First-principles data

tetragonal Ge2NbO8Sc (I-4m2) | MACE-MPA-0+D3(BJ) (machine-learned potential) | elastic stiffness constant C44 64.72 GPa | highest Gamma-point phonon wavenumber of the calculated cell 880.4 cm^-1 | ν_VRH 0.340 | polycrystalline longitudinal sound velocity 7.745 km/s | S-wave velocity of the polycrystalline material 3.817 km/s | Debye temperature from elastic constants 565.4 K
rhombohedral BiSbSe2Te (R3m), nanosheet, 3 layers | HSE06 hybrid DFT (remark: doubtful) | VBM depth below vacuum 5.45 eV
cubic mercury(II) telluride (HgTe) (F-43m), (110) face, 6.9 Å film | r2SCAN meta-GGA | γ_surf 0.17 J m-2
TaNbB2 (Amm2), (010) surface, 8.2 Å film | DFT-LDA | theoretical band gap Eg 0.00 eV
rhombohedral CGe3Si4 (R3m), neutral germanium-site vacancy (site 2 of 3), 32-atom cell | DFT-LDA | N(E) within ~0.4 eV of EF 0.167 states/eV per atom
orthorhombic hafnium zirconate (HfZrO4) (Cmmm), (010) face, 3.5 Å film | DFT (PBEsol) | γ_surf 2.08 J m-2
monoclinic GeNiPdSi(001) surface (P2_1/m), 18.0 Å film | DFT-LDA | work function φ 4.76 eV
HfZr2N3 (P-3m1) | WC | N(E) within ~0.2 eV of EF 0.306 states/eV per atom